Simulation summary

Task: estimate the r2SCAN+rVV10 result for tetragonal Pt2Si(100) on top of cubic TaN(100).
Answer: work of separation 2.59 J/m², shortest distance across 2.56 Å and contact potential 2.25 eV

Task: estimate the r2SCAN+rVV10 result for cubic Al(111) on top of orthorhombic GeSe(100) (remark: this method failed a lab check: work of separation).
Answer: work of separation 0.587 J/m²

Task: estimate the r2SCAN+rVV10 result for Au(001) on MgO(001) (rock salt structure) (remark: this method failed a lab check: a work of adhesion's change between two substrates).
Answer: work of separation 0.790 J/m², work of adhesion (at most twice the metal's surface energy) 0.793 J/m² and contact angle 116 degrees
Experimentally, Au on MgO has a work of adhesion of 0.67 J/m² ((100) face, solid metal particles, ultrahigh vacuum, HRTEM particle shape).

Q: What does r2SCAN+rVV10 give for cubic Ni(100) on top of rhombohedral NiCl2(0001) (remark: this method failed a lab check: work of separation)?
A: The work of separation is 0.738 J/m².

Task: estimate the r2SCAN+rVV10 result for tetragonal BaNb4O6(001) on top of W(100) (Im-3m).
Answer: work of separation 2.71 J/m², shortest distance across 2.09 Å and contact potential -1.11 eV

Task: estimate the r2SCAN+rVV10 result for P63/mmc Ti(0001) on I4/mmm Ba4Sb2O(001) (remark: this method failed a lab check: work of separation).
Answer: work of separation 1.38 J/m²

Task: estimate the r2SCAN+rVV10 result for tetragonal InGaP2(112) [zincblende (110)] on top of orthorhombic CaTiO3(010), lattice match 3.
Answer: work of separation 0.621 J/m², shortest distance across 1.92 Å and interface dipole 0.914 eV

Task: estimate the r2SCAN+rVV10 result for cubic InSb(110) on top of cubic GaN(110).
Answer: work of separation 0.937 J/m², shortest distance across 2.28 Å and interface dipole -0.330 eV

Task: estimate the r2SCAN+rVV10 result for C2/c Nb2O5(100) on R-3c IrF3(01-12).
Answer: work of separation 1.54 J/m², shortest distance across 1.98 Å and interface dipole -1.65 eV

Q: What does r2SCAN+rVV10 give for R-3m MgCN2(11-20) on P-1 CaGe2O5(10-1)?
A: The work of separation is 1.20 J/m², the shortest distance across is 1.96 Å and the interface dipole is 1.38 eV.

Q: What does r2SCAN+rVV10 give for P41212 Ti5Si4(101) on Fm-3m Cu(111)?
A: The work of separation is 3.10 J/m², the shortest distance across is 2.21 Å and the contact potential is -0.472 eV.

Q: What does r2SCAN+rVV10 give for P6/mmm AlB2(0001) on Fd-3m La2Zr2O7(110) (remark: this method failed a lab check: work of separation)?
A: The work of separation is 0.993 J/m².

Q: What does r2SCAN+rVV10 give for trigonal La2O3(0001) on top of trigonal SrZn2P2(0001)?
A: The work of separation is 1.66 J/m², the shortest distance across is 2.03 Å and the interface dipole is -1.89 eV.

Q: What does r2SCAN+rVV10 give for tetragonal HgCdTe2(112) [zincblende (110)] on top of trigonal HfS2(0001)?
A: The work of separation is 0.195 J/m², the shortest distance across is 3.60 Å and the interface dipole is -0.168 eV.

Q: What does r2SCAN+rVV10 give for cubic KMgH3(110) on top of tetragonal CuInSe2(110)?
A: The work of separation is 0.926 J/m², the shortest distance across is 1.60 Å and the interface dipole is -1.79 eV.

Task: estimate the r2SCAN+rVV10 result for orthorhombic W2C(101) on top of orthorhombic PbZrO3(011) (remark: this method failed a lab check: work of separation).
Answer: work of separation 2.58 J/m²

Task: estimate the r2SCAN+rVV10 result for orthorhombic CaTiO3(100) on top of cubic Li2Se(110).
Answer: work of separation 0.627 J/m², shortest distance across 1.89 Å and interface dipole -0.475 eV

Q: What does r2SCAN+rVV10 give for cubic MgIn2S4(100) on top of cubic BaSe(100)?
A: The work of separation is 0.450 J/m², the shortest distance across is 2.63 Å and the interface dipole is 1.94 eV.

Task: estimate the r2SCAN+rVV10 result for I4/mmm SrO2(001) on F-43m TiPtGe(110).
Answer: work of separation 4.22 J/m², shortest distance across 1.73 Å and interface dipole -1.54 eV

Q: What does r2SCAN+rVV10 give for hexagonal PtSb(10-10) on top of hexagonal CrSb(10-10)?
A: The work of separation is 2.06 J/m², the shortest distance across is 2.76 Å and the contact potential is -0.392 eV.

Q: What does r2SCAN+rVV10 give for monoclinic InGa3N4(010) [wurtzite (11-20)] on top of hexagonal AlN(10-10)?
A: The work of separation is 1.83 J/m², the shortest distance across is 1.92 Å and the interface dipole is 0.0918 eV.

Q: What does r2SCAN+rVV10 give for trigonal CaCd2Sb2(0001) on top of rhombohedral GeSb2Te4(0001)?
A: The work of separation is 0.366 J/m², the shortest distance across is 3.00 Å and the interface dipole is 0.166 eV.

Q: What does r2SCAN+rVV10 give for NiAl(110) on a Hf-terminated SrHfO3(101) substrate (remark: this method failed a lab check: a work of adhesion's change between two substrates)?
A: The work of separation is 1.53 J/m², the work of adhesion (at most twice the metal's surface energy) is 1.53 J/m² and the contact angle is 103 degrees.

Q: What does r2SCAN+rVV10 give for F-43m SiGe(110) on R-3 CaPdF6(01-12)?
A: The work of separation is 3.29 J/m², the shortest distance across is 1.62 Å and the interface dipole is -1.36 eV.

Task: estimate the r2SCAN+rVV10 result for cubic YZn(100) on top of cubic TiC(100).
Answer: work of separation 2.61 J/m², shortest distance across 2.47 Å and contact potential -1.26 eV

Q: What does r2SCAN+rVV10 give for cubic PbF2(111) on top of orthorhombic Ag5SbS4(110)?
A: The work of separation is 0.422 J/m², the shortest distance across is 2.33 Å and the interface dipole is -0.697 eV.

Task: estimate the r2SCAN+rVV10 result for Pd(111) on a La2SiO5(100) substrate (remark: this method failed a lab check: a work of adhesion's change between two substrates).
Answer: work of separation 1.14 J/m², work of adhesion (at most twice the metal's surface energy) 1.14 J/m² and contact angle 114 degrees

Q: What does r2SCAN+rVV10 give for cubic Nb3Ge(110) on top of cubic Ag(110)?
A: The work of separation is 3.23 J/m², the shortest distance across is 2.77 Å and the contact potential is -0.499 eV.

Task: estimate the r2SCAN+rVV10 result for hexagonal Ti2AlC(0001) on top of cubic RbAu(110) (remark: this method failed a lab check: work of separation).
Answer: work of separation 1.75 J/m²

Q: What does r2SCAN+rVV10 give for Cu(111) on a V2C(111) substrate?
A: The work of separation is 3.16 J/m², the work of adhesion (at most twice the metal's surface energy) is 3.16 J/m², the contact angle is 45.0 degrees and the spacing is 1.47 Å.

Q: What does r2SCAN+rVV10 give for hexagonal GaS(0001) on top of TiO2(100) (P4_2/mnm), lattice match 3?
A: The work of separation is 0.250 J/m², the shortest distance across is 3.14 Å and the interface dipole is -0.0474 eV.

Q: What does r2SCAN+rVV10 give for Cmcm ScGe2(010) on R-3m MgCN2(11-20), fit 3 (remark: this method failed a lab check: work of separation)?
A: The work of separation is 0.782 J/m².